Computed values

| crystal | theory | remark | E_F − E_v at the interface [eV] |
|---|---|---|---|
| AlSi3/Al2O3 interface | r²SCAN with HSE06 band edges | a learned potential made the glass; doubtful | 4.56 |
| Pt3Ga on amorphous HfSiO4 | r²SCAN with HSE06 band edges | a learned potential made the glass; doubtful | 3.75 |
| Pt (100) (Fm-3m) contact on CsPbBr3 (010) (Pnma), coincidence cell 2 | r²SCAN+rVV10 with HSE06 band edges | this method failed a lab check: a barrier's change between two metals on one substrate | 0.398 |
| AlY/HfO2 interface | r²SCAN with HSE06 band edges | a learned potential made the glass; doubtful | 4.50 |